DFT results

Within B3LYP, CdNaKO$_{2}$ (C2/m, #12) (constrained to the RbNaCdO$_{2}$ lattice) is found to have a calculated direct gap E$_{g}$,dir of 2.589 eV.
Within r²SCAN+rVV10, PtSnS$_{4}$ (P$\bar{3}$m1, #164) (+4.5% [1$\bar{1}$00] uniaxial strain, lateral dimensions fixed) is found to have a calculated direct gap E$_{g}$,dir of 1.502 eV.
Sn$_{3}$HfO$_{8}$ (Pm, #6) was studied in r²SCAN50, where its calculated direct gap E$_{g}$,dir equals 7.566 eV.
Within HSE03, AlGaOs (I4mm, #107) is found to have a calculated direct gap E$_{g}$,dir of 1.821 eV.
Within HSE06, Pb$_{6}$SSe$_{5}$ (C2/m, #12) (+0.5% (100) biaxial strain) is found to have a calculated direct gap E$_{g}$,dir of 0.823 eV, an energy relative to the unstrained structure of 0.345 meV per atom and a mean biaxial stress (tension positive) of 0.380 GPa.
W$_{4}$Zn$_{3}$CdO$_{16}$ (P2, #3) (+2% (100) biaxial strain) was studied in HISS, where its calculated direct gap E$_{g}$,dir equals 5.304 eV.
GaAgCsFrCl$_{6}$ (F$\bar{4}$3m, #216) was studied in N12-SX, where its calculated direct gap E$_{g}$,dir equals 2.187 eV.
Within HSE06, Be$_{2}$GeSiP$_{4}$ (I$\bar{4}$, #82) is found to have a calculated direct gap E$_{g}$,dir of 1.927 eV.
Within TASK, NbCs$_{3}$O$_{4}$ (Imm2, #44) is found to have a calculated direct gap E$_{g}$,dir of 6.376 eV.
ZnCd$_{3}$S$_{4}$ (R3m, #160) was studied in optB88-vdW, where its calculated direct gap E$_{g}$,dir equals 1.012 eV.
Within HSE06, indium vanadate (InVO$_{4}$) (Pnc2, #30) (constrained to the InNbO$_{4}$ lattice) is found to have a calculated direct gap E$_{g}$,dir of 3.502 eV.
CsNaSe (P-6m2) (on the lattice of CsNaS) was studied in LDA, where its calculated direct gap E$_{g}$,dir equals 1.663 eV.